| compound | space group | functional | result |
|---|---|---|---|
| Fe$_{3}$Co$_{3}$Rh$_{2}$ | Amm2, no. 38 | r²SCAN | shear modulus 86 GPa; Young's modulus 225 GPa |
| CsTiF$_{3}$ | P$\bar{6}$m2, no. 187 | r²SCAN | formation energy -3.08 eV/atom |
| Cu9Mg8Fe3Sb4O27 | Cm | r²SCAN+U | gain of the lowest order found, collinear or not, over the try's own 11.2 meV per magnetic atom; gain of a non-collinear order with the crystal held 12.1 meV per magnetic atom; angle between the nearest spins that lie on no one line 144 °; gain of a non-collinear order over the lowest collinear one 11.2 meV per magnetic atom; gain of a non-coplanar order over the lowest flat or collinear one 0.0 meV per magnetic atom; lead of the lowest order, collinear or not, over parallel spins 218 meV per magnetic atom |
| NiHf$_{2}$O$_{5}$ | P$\bar{1}$, no. 2 | r²SCAN+U | volume 11.0 Å³/atom |
| MnIr$_{2}$B | P$\bar{6}$m2, no. 187 | r²SCAN | formation energy -0.32 eV/atom |
| BaYFe$_{4}$Si$_{4}$ | P4/mmm, no. 123 | r²SCAN | net magnetic moment 0.00 μB/atom |
| germanium carbide | Pmma, no. 51 | r²SCAN+rVV10 | net magnetic moment 0.00 μB/atom |
| KTlBr$_{4}$ | Pnna, no. 52 | HSE06 | net magnetic moment 0.00 μB/atom |